Simulation summary

beta-Si3N4 [P63/m], interstitial Ti, charge +2, spin 1, about S6 symmetry, nucleus: N with 3 Si at 1.70 to 1.73 Å, 4.47 Å from the atom with the most spin, mean of 6 alike / r²SCAN on HSE06 geometries / e²Qq/h (¹⁴N) -2.36 MHz / Voronoi atomic spin population ρ 0.002 electrons
alpha-gallium(III) nitride, Mn_Ga center, charge 0, spin 2, about C3v symmetry, nucleus: N with 4 Ga at 1.94 to 1.95 Å, 4.92 Å from the atom with the most spin, mean of 6 alike / r²SCAN on HSE06 geometries / e²Qq/h (¹⁴N) -0.13 MHz / Voronoi atomic spin population ρ 0.007 electrons